Computed values

With r2SCAN+U, we obtain for BaSr₂MnO₅ [I4/mcm] a modulus of elasticity in shear of 52.4 GPa, a modulus of elasticity in tension of 132 GPa, a lateral contraction ratio ν of 0.26, a ρ of 5.36 g/cm³, a modulus of hydrostatic compression of 89.3 GPa and a universal anisotropy index A^U of 0.06.
Calculations on KErMo2O8 [Pbcn] with r2SCAN yield a modulus of elasticity in shear of 18.5 GPa, a modulus of elasticity in tension of 47.5 GPa, a lateral contraction ratio ν of 0.29, a ρ of 4.76 g/cm³, a modulus of hydrostatic compression of 32.8 GPa and a universal anisotropy index A^U of 1.4.
With r2SCAN, we obtain for SrPt2Au3 [P6/mmm] a modulus of elasticity in shear of 45.2 GPa, a modulus of elasticity in tension of 121 GPa, a lateral contraction ratio ν of 0.34, a ρ of 14.6 g/cm³, a modulus of hydrostatic compression of 126 GPa and a universal anisotropy index A^U of 0.19.
Calculations on Ca₂SnN [Cmcm] with r2SCAN yield a modulus of elasticity in shear of 34.3 GPa, a modulus of elasticity in tension of 85.1 GPa, a lateral contraction ratio ν of 0.24, a ρ of 4.08 g/cm³, a modulus of hydrostatic compression of 54.3 GPa and a universal anisotropy index A^U of 0.37.
Calculations on Pd₂Au₃In₃ [P6̄2m] with r2SCAN yield a modulus of elasticity in shear of 35.8 GPa, a modulus of elasticity in tension of 97.5 GPa, a lateral contraction ratio ν of 0.36, a ρ of 12.9 g/cm³, a modulus of hydrostatic compression of 115 GPa and a universal anisotropy index A^U of 0.30.
Calculations on Ti₂CrAg [P4/mmm] with r2SCAN yield a modulus of elasticity in shear of 48.5 GPa, a modulus of elasticity in tension of 127 GPa, a lateral contraction ratio ν of 0.31, a ρ of 6.60 g/cm³, a modulus of hydrostatic compression of 108 GPa and a universal anisotropy index A^U of 2.0.
With r2SCAN, we obtain for NbSi [Pnma] a modulus of elasticity in shear of 103 GPa, a modulus of elasticity in tension of 262 GPa, a lateral contraction ratio ν of 0.28, a ρ of 6.54 g/cm³, a modulus of hydrostatic compression of 196 GPa and a universal anisotropy index A^U of 0.44.
Calculations on Rb3ZnBr5 [Pnma] with r2SCAN+rVV10 yield a modulus of elasticity in shear of 8.1 GPa, a modulus of elasticity in tension of 20.8 GPa, a lateral contraction ratio ν of 0.28, a ρ of 3.89 g/cm³, a modulus of hydrostatic compression of 15.8 GPa and a universal anisotropy index A^U of 0.24. In the lab, Rb3ZnBr5 (phase not stated) shows a density of 3.708 g/cm³ (pycnometry).
Calculations on Zn₃(HPO₄)(SeO₃)₂·H₂O [P1̄] with r2SCAN yield a modulus of elasticity in shear of 25.0 GPa, a modulus of elasticity in tension of 65.7 GPa, a lateral contraction ratio ν of 0.31, a ρ of 4.05 g/cm³, a modulus of hydrostatic compression of 58.2 GPa and a universal anisotropy index A^U of 0.41.
With r2SCAN, we obtain for Li₂Ca₂Si₅O₁₃ [P1̄] a modulus of elasticity in shear of 47.8 GPa, a modulus of elasticity in tension of 120 GPa, a lateral contraction ratio ν of 0.25, a ρ of 2.74 g/cm³, a modulus of hydrostatic compression of 80.1 GPa and a universal anisotropy index A^U of 0.53.
With r2SCAN, we obtain for BaRuO4 [P21/c] a modulus of elasticity in shear of 18.4 GPa, a modulus of elasticity in tension of 49.0 GPa, a lateral contraction ratio ν of 0.33, a ρ of 4.85 g/cm³, a modulus of hydrostatic compression of 48.5 GPa and a universal anisotropy index A^U of 1.8.
Calculations on A-site-ordered perovskite GdCu₃Fe₄O₁₂ with r2SCAN+U yield a modulus of elasticity in shear of 103 GPa, a modulus of elasticity in tension of 265 GPa, a lateral contraction ratio ν of 0.29, a ρ of 6.31 g/cm³, a modulus of hydrostatic compression of 210 GPa and a universal anisotropy index A^U of 0.00.